Simulation summary

HSE06 ΔSCF on r²SCAN+rVV10 geometries run on hydroxylated monoclinic ZrO2(-111), with 4.5 bridging OH per nm², C atom (in C11H24HfN3; bonded to 3 H and N; one of 6 alike) of reacted HfCp(NMe2)3 (turned into C11H24HfN3 (with H from the slab, on O)), coverage 0.75 per nm² (remark: its lab check passed, but had no case like this; other products may be lower) finished: C 1s binding energy (referenced to the vacuum level of the adsorbate-free surface, calibrated to one measured line) = 290.06 eV
PBEsol ΔSCF on r²SCAN+rVV10 geometries run on bare, unpassivated (110) NiAl, C atom (bonded to 2 O and C) of intact adsorbed acetic acid, areal coverage of 1.08 per square nanometer (remark: its lab check passed, but had no case like this; at best metastable, as a reacted form is lower) finished: C 1s binding energy (referenced to the Fermi level, calibrated to one measured line) = 287.75 eV
r²SCAN ΔSCF on r²SCAN+rVV10 geometries run on (2×2) phase of fcc-site O on Ir(111) at 1/4 ML coverage, C atom (in C2H3O; bonded to O and C, and to O of the surface) of reacted acetic acid (split into C2H3O (on Ir and O) and OH (on Ir)), areal coverage of 0.98 per square nanometer (remark: other products may be lower) finished: C 1s binding energy (referenced to the Fermi level, calibrated to one measured line) = 287.06 eV
PBEsol ΔSCF on r²SCAN+rVV10 geometries run on amorphous InGaZnO4 with 6.9 OH groups/nm², C atom (in C4H10Al; bonded to 3 H and C; C-C 1.54 Å) of reacted AlEt3 (split into C4H10Al (on O) and C2H5 (on Ga)), areal coverage of 0.86 per square nanometer (remark: its lab check passed, but had no case like this; one small patch, and a learned potential made the glass; the surface is metastable, as it has a lower form; other products may be lower) finished: C 1s binding energy (referenced to the vacuum level of the adsorbate-free surface, calibrated to one measured line) = 289.82 eV
PBEsol ΔSCF on r²SCAN+rVV10 geometries run on bare Ge(100), with buckled dimers (p(2×2)), C atom (in CH3; bonded to 3 H, and to Ge of the surface) of reacted InMe3 (split into C2H6In (on Ge) and CH3 (on Ge)), coverage 0.78 per nm² (remark: its lab check passed, but had no case like this; other products may be lower) finished: C 1s binding energy (referenced to the vacuum level of the adsorbate-free surface, calibrated to one measured line) = 288.60 eV
HSE06 ΔSCF on r²SCAN+rVV10 geometries run on hydroxylated α-Al2O3(0001), with 15.3 bridging OH per nm², C atom (bonded to 3 H and C; one of 4 alike) of intact adsorbed Hf(OEt)4, coverage 0.73 per nm² (remark: its lab check passed, but had no case like this) finished: C 1s binding energy (referenced to the vacuum level of the adsorbate-free surface, calibrated to one measured line) = 289.54 eV
PBEsol ΔSCF on r²SCAN+rVV10 geometries run on hydroxylated monoclinic HfO2(-111), with 2.3 terminal OH and 2.3 bridging OH per nm², C atom (bonded to N and 2 C; C-N 1.35 Å, C-C 1.40 to 1.41 Å) of intact adsorbed benzotriazole, coverage 0.76 per nm² (remark: its lab check passed, but had no case like this) finished: C 1s binding energy (referenced to the vacuum level of the adsorbate-free surface, calibrated to one measured line) = 291.38 eV
HSE06 ΔSCF on r²SCAN+rVV10 geometries run on amorphous SiO2 with 4.1 Si-CH3 per nm², C atom (in a molecule with no bond to the surface; bonded to 3 H and C; one of 3 alike) of intact adsorbed GaEt3, coverage 0.69 per nm² (remark: its lab check passed, but had no case like this; one small patch, and a learned potential made the glass) finished: C 1s binding energy (referenced to the vacuum level of the adsorbate-free surface, calibrated to one measured line) = 289.15 eV
r²SCAN ΔSCF on r²SCAN+rVV10 geometries run on bare Rh(111), C atom (bonded to H, 2 C and Mg, and to Rh of the surface) of intact adsorbed MgCp2, coverage 1.01 per nm² (remark: its lab check passed, but had no case like this; partly dissociated, with a bond stretched by over 18%; at best metastable, as a reacted form is lower) finished: C 1s binding energy (referenced to the Fermi level, calibrated to one measured line) = 284.05 eV
PBEsol ΔSCF on r²SCAN+rVV10 geometries run on clean Co(0001), C atom (in CH3O2S; bonded to 3 H and S) of reacted MeSO3H (split into CH3O2S (on Co) and OH (on Co)), areal coverage of 1.19 per square nanometer (remark: its lab check passed, but had no case like this; other products may be lower) finished: C 1s binding energy (referenced to the Fermi level, calibrated to one measured line) = 285.14 eV
r²SCAN ΔSCF on r²SCAN+rVV10 geometries run on gaseous tris(ethylcyclopentadienyl)yttrium (Y(EtCp)3), C atom (bonded to 2 H and 2 C; one of 3 alike), gas phase, single molecule (remark: its lab check passed, but lacked some of these elements) finished: carbon 1s ionisation energy referred to the vacuum level and calibrated against one measured line = 290.50 eV, C 1s CLS relative to C coordinated to 4 H in an isolated CH4 molecule = -0.34 eV, C 1s initial-state shift vs. C bound to 4 H in CH4(g) = 0.77 eV, final-state term of ΔBE(C 1s) vs. gas-phase CH4 (reference C bonded to 4 H) = -1.11 eV
r²SCAN ΔSCF on r²SCAN+rVV10 geometries run on gaseous tris(methylcyclopentadienyl)yttrium (Y(MeCp)3), C atom (bonded to H, 2 C and Y; C-C 1.41 Å, C-Y 2.72 Å; one of 6 alike), gas phase, single molecule (remark: its lab check passed, but lacked some of these elements) finished: carbon 1s ionisation energy referred to the vacuum level and calibrated against one measured line = 289.30 eV, C 1s CLS relative to C coordinated to 4 H in an isolated CH4 molecule = -1.54 eV, C 1s initial-state shift vs. C bound to 4 H in CH4(g) = 0.27 eV, final-state term of ΔBE(C 1s) vs. gas-phase CH4 (reference C bonded to 4 H) = -1.81 eV
r²SCAN ΔSCF on r²SCAN+rVV10 geometries run on Si(100)-(2×1) with every dimer capped by one OH and one H, the OH groups aligned on one side of the row, C atom (in C3H6O2; bonded to 2 O and C, and to Si of the surface) of reacted EtCOOH (inserted into a surface Si-Si bond), areal coverage of 0.85 per square nanometer (remark: other products may be lower) finished: C 1s binding energy (referenced to the vacuum level of the adsorbate-free surface, calibrated to one measured line) = 291.71 eV
HSE06 ΔSCF on r²SCAN+rVV10 geometries run on gaseous tert-butanol (tBuOH), C atom (bonded to 3 H and C; one of 3 alike), isolated molecule finished: carbon 1s ionisation energy referred to the vacuum level and calibrated against one measured line = 290.54 eV, C 1s CLS relative to C coordinated to 4 H in an isolated CH4 molecule = -0.30 eV
PBEsol ΔSCF on r²SCAN+rVV10 geometries run on bare, unpassivated (10-10) AlN, C atom (in C4H13N2Si; bonded to 3 H and N; one of 4 alike) of reacted SiH(NMe2)3 (split into C4H13N2Si (on Al and N) and C2H6N (on Al)), areal coverage of 1.08 per square nanometer (remark: its lab check passed, but had no case like this; other products may be lower) finished: C 1s binding energy (referenced to the vacuum level of the adsorbate-free surface, calibrated to one measured line) = 290.85 eV
RPBE ΔSCF on r²SCAN+rVV10 geometries run on clean Ru(0001), C atom (bonded to H, 2 C and Ru; one of 5 alike) of intact adsorbed RuCpEt(CO)2, areal coverage of 0.99 per square nanometer (remark: its lab check passed, but had no case like this; at best metastable, as a reacted form is lower) finished: C 1s binding energy (referenced to the Fermi level, calibrated to one measured line) = 284.54 eV